Calculated properties

r²SCAN run on InGaZnO4 quenched into the amorphous state at 270 K ps⁻¹, O atom (bonded to 2 In, 1 Ga and 1 Zn; 3.69 Å from the defect) at an O vacancy holding one H (charge +1; as H on metal; the missing O was bonded to 1 Ga and 3 Zn; nearest metals Ga at 1.8 Å, Zn at 2.1 Å, Zn at 2.3 Å, Zn at 2.8 Å and Zn at 2.9 Å) (remark: not checked against measurements; a learned potential made the glass; without the cell's charged background, about 0.2 eV higher per unit of positive charge; with the core hole its sign may differ) finished: initial-state oxygen 1s core-electron binding energy minus its mean value in the film without defects = -0.14 eV, change in the atom's initial-state O 1s binding energy on introducing the defect = 0.03 eV
ωB97M-V//r²SCAN+rVV10 with a CCSD(T) cluster correction run on α-cristobalite SiO2(101) with 4.9 single silanols per nm², reaction O-GaMe2* → O-Ga(CH2)* + CH4 (hydrogen transfer between ligands; following O-H* + GaMe3 → O-GaMe2* + CH4; the grafted Ga is bonded to one O and one OH of the surface), 1.63 nm² cell (remark: not checked against measurements; a lower path may exist) finished: activation energy = 4.00 eV